formation of HN(CH3)2* and Al* from Al(N(CH3)2)* and H* on the Al/Ni-terminated (110) surface of NiAl | rev-vdW-DF2 (remark: the saddle is only one stage's, and another may be higher; DFT didn't follow the whole path) | r(Al···N) of the scissile bond in the transition structure 1.96 Å | forming N-H bond distance at the TS 1.50 Å | magnitude of the imaginary vibrational wavenumber at the saddle point, slab kept rigid 1345 cm⁻¹ | net Bader charge of the adsorbate at the transition state 0.70 e | ZPE correction to the forward barrier -0.04 eV
cleavage of the Al–N(CH3)2 bond in Al(N(CH3)2)(acac)* to form Al(acac)* and N(CH3)2* on Al/Ir-terminated IrAl(110), acac: acetylacetonate | rev-vdW-DF2 | r(Al···N) of the scissile bond in the transition structure 2.67 Å | magnitude of the imaginary vibrational wavenumber at the saddle point, slab kept rigid 143 cm⁻¹ | net Bader charge of the adsorbate at the transition state 0.45 e | ZPE correction to the forward barrier -0.05 eV
reaction Al(Me-amd)I* → AlI* + Me-amd* on Al-terminated θ-CuAl2(001), Me-amd: N,N'-dimethylacetamidinate | rev-vdW-DF2 | r(Al···N) of the scissile bond in the transition structure 2.68 Å | magnitude of the imaginary vibrational wavenumber at the saddle point, slab kept rigid 43 cm⁻¹ | ZPE correction to the forward barrier 0.00 eV